Formula  Space group  System  Theory  Remark  Result
(010) CdCs2AsH surface  P2_1/m, #11  4.5 Å film  DFT (PBEsol)  -  ionization energy 2.86 eV
tetradymite-type Sb2SeTe2  -  tungsten at the antimony position, 1 in 14  optB88-vdW  doubtful: the moment doesn't fit the electron count, so bands are partly filled on this k-mesh  net spin moment of the cell 2.83 μB; largest spin moment on one atom 1.871 μB